DFT results

A surface Cu atom (bonded to 9 Cu, and to Hf of the adsorbate; 0.2 Å below the adsorbate-free surface's top heavy atom) beside intact adsorbed HfCl4 on bare (111)-oriented copper surface (coverage 1.14 per nm²) was studied in PBEsol ΔSCF on r²SCAN+rVV10 geometries (remark: its lab check passed, but had no case like this), where its binding energy of the Cu 2p3/2 photoemission line (zero at the Fermi level, calibrated using one measured line) equals 933.21 eV and its XPS chemical shift of Cu 2p3/2 from the substrate component equals 0.40 eV.